crystal	space group	system	method	remark	substitution energy [eV]
CuMnSb	I4̄m2, tetragonal	Cd at the Sb position (Cd_Sb), 1 in 8	LDA	doubtful: it includes the strain energy of another functional's geometry	0.67
SrZn₂Sb₂	P3̄m1, trigonal	Ge at the Sb position (Ge_Sb), 1 in 12	r2SCAN	-	0.85